DFT results

RbO$_{3}$ in #14 by SevenNet-0 (machine-learned potential) → volume per atom 19.1 Å3/atom